{"compound": "the aqueous cleavage of the B-O bond of B(OH)2-OSi(OH)3 (a cluster model of borosilicate glass) by F⁻", "system": "4 further explicit waters, etchant at 1 mol/L, associative path", "method": "ωB97M-V/SMD//B3LYP-D4", "remark": "this method missed its lab check", "gas-phase electronic energy component of the Gibbs free energy of activation at 25 °C [kJ mol⁻¹]": 42.4, "implicit solvation term in ΔG‡ (25 °C) [kJ mol⁻¹]": 25.8, "ΔZPE term of the free-energy barrier ΔG‡ at 25 °C [kJ mol⁻¹]": -5.3, "ΔH_therm contribution to ΔG‡(25 °C) [kJ mol⁻¹]": 0.2, "entropy correction (-TΔS) to the Gibbs activation energy at 25 °C [kJ mol⁻¹]": 0.5}
{"compound": "H2S/zb-ZnS(110) (one molecule per top-layer Zn, 1/3 dissociated into SH and H)", "system": "band of the S-H stretch of hydrogen-bonded SH2 bonded to Zn (the higher in wavenumber of 2 such; one mode per cell) at the reacting site after the step S-H* + MoO2Cl2 → S-MoO2Cl* + HCl, lateral cell size 1.2 nm²", "method": "rev-vdW-DF2", "remark": "the product may have lower forms", "average length of the bonds undergoing the stretching vibration [angstrom]": 1.368}
{"compound": "an extra Mo atom in amorphous CaMgSi2O6", "system": "mean over cells' lowest sites", "method": "HSE06 on r2SCAN geometries", "remark": "not checked against measurements; a learned potential made the glass", "transition level (4+/3+) above Ev [eV]": 1.65, "transition level (3+/+) above Ev [eV]": 3.79, "donor level (+/0) above Ev [eV]": 4.44}
{"compound": "cubic NiSi2 (nickel silicide)", "space_group": "Fm-3m", "system": "Cd_{Si}, element-rich limits at μi = μi(pure element) or where a vacancy formation energy reaches zero, other compounds neglected", "method": "RPBE on r2SCAN geometries", "remark": "not checked against measurements", "heat of solution of bulk cadmium at the Ni-rich limit [eV]": 0.35, "heat of solution of bulk cadmium at the Si-rich limit [eV]": 0.82}
{"compound": "initially bare rutile SnO2(110), after replacing 3.1 O per nm² by S", "system": "reaction O(surface) + 1/2 S2(g) → S(surface) + 1/2 O2(g), lateral cell area of 1.29 nm²", "method": "r2SCAN+rVV10", "remark": "not checked against measurements; sensitive to the slab's thickness", "avg. reaction energy, zero to current coverage [eV]": 1.12}
{"compound": "amorphous In-Zn mixed oxide with a molar In-to-Zn ratio of 5:1", "system": "In atom (bonded to 6 O; 3.90 Å from the defect) at interstitial H (charge -1; as H on metal; nearest metals In at 1.8 Å, In at 1.9 Å, Zn at 2.2 Å, Zn at 3.5 Å and In at 3.5 Å)", "method": "HSE06 on r2SCAN geometries", "remark": "such values missed their lab check, which had only other elements; a learned potential made the glass; usually not the lowest form at this charge", "¹¹⁵In C_Q [MHz]": 317}
{"compound": "decomposition of O3* to O2* + O* over Rh(211) in the presence of coadsorbed cyclopentadienyl (Cp) at 1.7 nm⁻²", "system": "simulation cell of 1.78 nm² in the surface plane", "method": "optB88-vdW//rev-vdW-DF2", "remark": "not checked against measurements; an adsorbed state may be short-lived; it may split as it lands; the search may have missed a lower arrangement of the layer", "reaction energy with each species adsorbed separately [eV]": -2.88}
{"compound": "the reaction Al(C2H5)3I* → Al(C2H5)2I* + C2H5* on Al/Sc-terminated Al3Sc(111)", "method": "rev-vdW-DF2", "remark": "this method missed its lab check; the barrier may be far too high, as the top wasn't joined to the reactant; no saddle, as the path falls straight to the products", "barrier along the proposed path, relative to the adsorbed reactant [eV]": 0.47}
{"compound": "W", "space_group": "Im-3m", "system": "ordered alloy with In on 1 of 16 W sites, neutral W15In cell of symmetry Pm-3m, in tension along [100], other stresses relaxed", "method": "r²SCAN", "ε_trans (⊥ load, ⊥ [010]) at ε_axial = +15% [%]": -4.8, "ε_trans (⊥ load, ⊥ [010]) at ε_axial = +17.5% [%]": -5.7, "ε_trans (⊥ load, ⊥ [010]) at ε_axial = +18.1% [%]": -5.9, "ε_trans (⊥ load, ⊥ [010]) at ε_axial = +18.8% [%]": -6.2, "ε_trans (⊥ load, ⊥ [010]) at ε_axial = +19.4% [%]": -6.5, "ε_trans (⊥ load, ⊥ [010]) at ε_axial = +20% [%]": -6.8}
{"compound": "stibnite Sb2S3", "space_group": "Pnma", "system": "B_{i}", "method": "HSE", "remark": "a lower state may be missing; this method missed its lab check", "upper limit of the stable charge-state range [e]": 3, "minimum stable charge q_min [e]": -1}
{"compound": "m-ZrO2", "system": "Nb_{Zr}-Si_{Zr}, charge 0, spin 1/2, about C1 symmetry, nucleus: Zr with 7 O at 2.03 to 2.31 Å, 3.94 Å from the atom with the most spin", "method": "r2SCAN on HSE06 geometries", "remark": "not checked against measurements", "CQ(⁹¹Zr) [MHz]": 30.9}
{"compound": "InGaZnO4 (amorphous, low density, 5.53 g/cm³)", "system": "Ga atom (bonded to 4 O; 3.88 Å from the defect) at an O vacancy holding two H (charge 0; as two H on metals; the missing O was bonded to 3 In and 1 Ga; nearest metals Ga at 1.9 Å, In at 2.3 Å, In at 2.4 Å, In at 2.8 Å and Zn at 3.3 Å)", "method": "LAK on r2SCAN geometries", "remark": "such values missed their lab check; a learned potential made the glass; includes a lasting rearrangement of the glass", "⁷¹Ga quadrupole coupling constant (C_Q) [MHz]": 21.1}
{"compound": "AlH2(Cp)* → AlH2* + (Cp)* on Al/Co-terminated CoAl(110)", "method": "r2SCAN+rVV10//rev-vdW-DF2", "remark": "the same calculation in rev-vdW-DF2 missed its lab check; an adsorbate's ring lies on the surface, and has nearly left its metal; the energy of spin polarization is rev-vdW-DF2's; the program warned about an electronic state; the slab's lower magnetic state isn't used", "activation energy (Ea) relative to the adsorbed reactant state [eV]": 0.74}
{"compound": "amorphous SiO2 surface with 4.1 OH groups per nm²", "system": "band of the Si-O stretch of OH bonded to Si (mixed with the motion of the slab's own bonds; bend of OH bonded to Si; the higher in wavenumber of 2 such; one mode per cell) at the reacting site after the step O-H* + O-Si(nPr)Cl2* → (O)2Si(nPr)Cl* + HCl (earlier: Si(nPr)Cl3 binds at O-H and loses Cl as HCl), lateral cell size 1.5 nm²", "method": "r2SCAN+rVV10", "remark": "such values missed their lab check in r2SCAN+rVV10; one small patch, and a learned potential made the glass; the product may have lower forms", "ω_harm [1/cm]": 1033}
{"compound": "bare Pt(111) substrate", "system": "ordered monolayer of the amine C10H6F17N (R-NH2 → RNH2*, R = 1H,1H,2H,2H-perfluorodecyl), 2.5 molecules per square nanometre, with 1 in the computational cell", "method": "rev-vdW-DF2", "remark": "this kind of calculation missed its lab check", "film thickness from the topmost atom of the uncoated substrate to the topmost atom of the monolayer, ignoring hydrogen [angstrom]": 10.6}
{"compound": "cubic Mo3Al intermetallic", "space_group": "Pm-3n", "system": "Sb_{Al}", "method": "optB86b-vdW on r2SCAN geometries", "remark": "not checked against measurements", "Sb impurity formation energy, referenced to bulk Sb and bulk Al [eV]": 1.21}